Computed values

A S_O-Mg_Hf pair in monoclinic HfO₂ was studied in r2SCAN (remark: Mg_Hf–S_O(+4) may not be converged), where its metastable charge-state transition level (3+/4+) referenced to the VBM equals 1.10 eV.